Within GGA-PBE, HfAl2CdO6 (P-3m1) is found to have a computed band gap of 1.81 eV.
Al3Ga2InN6 (Cm) (under biaxial strain of +2.4% in the (010) plane, other dimensions fixed) was studied in HSE06@PBE, where its computed smallest direct gap equals 2.728 eV.